Simulation summary

LiNbO3-type LiTaO₃, Cd_{Ta} / r2SCAN (remark: this charge state isn't settled) / d_min(Cd–O), q = +3: 2.12 angstrom / off-centre displacement of the Cd atom at charge +3: 0.05 angstrom / d_min(Cd–O), q = +2: 2.08 angstrom / off-centre displacement of the Cd atom at charge +2: 0.08 angstrom / d_min(Cd–O), q = -1: 2.12 angstrom / off-centre displacement of the Cd atom at charge -1: 0.03 angstrom
rhombohedral BaTiO₃, Cd_{Ti} / DD-RSH-CAM / d_min(Cd–O), q = 0: 2.20 angstrom / off-centre displacement of the Cd atom at charge 0: 0.18 angstrom / d_min(Cd–O), q = -2: 2.21 angstrom / off-centre displacement of the Cd atom at charge -2: 0.12 angstrom
ferroelectric SrBi₂Ta₂O₉, Cd_{Sr} / DD-RSH-CAM (remark: this charge state isn't settled) / d_min(Cd–O), q = +2: 2.25 angstrom / off-centre displacement of the Cd atom at charge +2: 0.32 angstrom